With r²SCAN, we obtain for the Zn_Si defect in Cu5Si2S7 (space group P1) (site fraction 1/4) a N(E) within ~0.4 eV of E_F of 0.498 states/eV per atom.
With GGA-PBEsol, we obtain for the La_Ti defect (site 2 of 2) in TiAl3 (titanium trialuminide) (space group I4/mmm) (12.5% La doping) a N(E) within ~0.4 eV of E_F of 0.398 states/eV per atom.
With LDA, we obtain for the Fe_Co defect (site 1 of 2) in MoCo3 (space group I4/mmm) (16.7% Fe doping) a N(E) within ~0.4 eV of E_F of 1.174 states/eV per atom, a spin polarization ratio near the Fermi energy of -11.99 %, a cell spin magnetic moment of 3.908 Bohr magnetons and a largest local magnetic moment (spin contribution) of 1.820 Bohr magnetons.
Calculations on the neutral Zn_Cu defect (site 2 of 3) in Ca2Cu4ZnGe3 (space group P-4m2) (periodic cell with 30 atoms) with r²SCAN yield a N(E) within ~0.4 eV of E_F of 0.368 states/eV per atom.
Calculations on the neutral V_N defect (next to 3 Hf and 3 Zr) in Hf3ZrC3N (space group Cm) (periodic cell with 48 atoms) with r2SCAN+SOC yield a N(E) within ~0.4 eV of E_F of 0.155 states/eV per atom.
Calculations on La8PtAu2 (space group C2/m) with r²SCAN yield a N(E) within ~0.4 eV of E_F of 0.958 states/eV per atom.
With optB88-vdW, we obtain for the W_Mo defect in beta-molybdenum diboride (space group R-3m) (site fraction 1/8) a N(E) within ~0.4 eV of E_F of 0.299 states/eV per atom.
Calculations on Ga5AlN2As4 (space group Cm) with r2SCAN+D3(BJ)-ATM yield a N(E) within ~0.4 eV of E_F of 0.022 states/eV per atom.
Calculations on the Au_Pd defect (site 3 of 4) in Ti2Pd9Ge (space group P4/mmm) (site fraction 1/36) with GGA-PBEsol yield a N(E) within ~0.4 eV of E_F of 0.386 states/eV per atom.
Calculations on the neutral Zn_Y defect in Mg3Y3AgZn2 (space group P31m) (periodic cell with 27 atoms) with WC yield a N(E) within ~0.4 eV of E_F of 0.786 states/eV per atom.
Calculations on the Sn_Zn defect in Ca2Mg3Zn (space group R-3m) (site fraction 1/4) with HSE06 yield a N(E) within ~0.4 eV of E_F of 0.502 states/eV per atom.
With mBEEF, we obtain for the Zn_Cu defect in CaMg2Cu2 (space group I4/mmm) (site fraction 1/10) a N(E) within ~0.4 eV of E_F of 0.450 states/eV per atom.
With HSEsol, we obtain for Nb substituting for Mo in ZrMoS2Te2 (space group P3m1) (1 in 4) a N(E) within ~0.4 eV of E_F of 0.212 states/eV per atom.
Calculations on the Al_Sn defect in Sr3In2Sn2 (space group Immm) (site fraction 1/10) with HSE06 yield a N(E) within ~0.4 eV of E_F of 0.273 states/eV per atom.
Calculations on a neutral W-on-Nb antisite in NbWRuCo5 (space group Pmm2) (32-atom cell) with TM yield a N(E) within ~0.4 eV of E_F of 0.842 states/eV per atom.
With BLYP, we obtain for the N_O defect (next to 2 Ti) in Sr3NbTi2O9 (space group P-3m1) (site fraction 1/27) a N(E) within ~0.4 eV of E_F of 0.170 states/eV per atom.
Calculations on the Ta_Sc defect in Heusler ScNi2In (site fraction 1/8) with r2SCAN+SOC yield a N(E) within ~0.4 eV of E_F of 0.647 states/eV per atom.
With HSE06, we obtain for the In_W defect (site 2 of 2) in NbW2SnS8 (space group P3m1) (site fraction 1/6) a N(E) within ~0.4 eV of E_F of 0.280 states/eV per atom.
Calculations on Mg6Sn2O (space group P-3m1) with GGA-PBEsol yield a N(E) within ~0.4 eV of E_F of 0.271 states/eV per atom, an arithmetic mean of the Voigt and Reuss shear moduli of 26.08 GPa, a VRH Young's modulus of 67.94 GPa, a C11 of 103.0 GPa, a C12 of 35.48 GPa and a C13 of 36.22 GPa.
Calculations on the neutral v_S defect (site 2 of 4) in Hf3VS8 (space group P2/m) (periodic cell with 24 atoms) with r2SCAN+D3(BJ) yield a N(E) within ~0.4 eV of E_F of 0.357 states/eV per atom, a spin polarization ratio near the Fermi energy of 49.62 % and a largest local magnetic moment (spin contribution) of 1.392 Bohr magnetons.
Calculations on the Pt_Au defect (8-fold site) in Mg4Au3Bi (space group R-3m) (8.33% Pt doping) with r²SCAN yield a N(E) within ~0.4 eV of E_F of 0.267 states/eV per atom.
With GGA-PBEsol, we obtain for the Mg_Sc defect in Ba3Sc2ZrO9 (space group P-3m1) (16.7% Mg doping) a N(E) within ~0.4 eV of E_F of 0.868 states/eV per atom.
Calculations on Hf3Zr3TiN8 (space group R-3m) with HSE06 yield a N(E) within ~0.4 eV of E_F of 0.178 states/eV per atom.
Calculations on W2SiN (space group P2) with LAK yield a N(E) within ~0.4 eV of E_F of 0.356 states/eV per atom.